Calculated properties

## Si dangling bond back-bonded to three Si atoms near the HfSiO4/Si(001) interface, 0.5 Å into the Si from interface 2, the lower (001) face of Si against HfSiO4, total charge -1, reaction: Si-H + H in a bond of the channel → bare Si + H2
HISS results
remark: one path at one site in one model; the bonds that change differ from those named; the same calculation in HSE06 missed its lab check
energy of the initial state relative to the neutral dangling bond alone, H2 in the gas and an electron at the conduction edge of Si: -0.44 eV
energy of the transition state relative to the neutral dangling bond alone, H2 in the gas and an electron at the conduction edge of Si: 1.15 eV
energy of the final state relative to the neutral dangling bond alone, H2 in the gas and an electron at the conduction edge of Si: 0.00 eV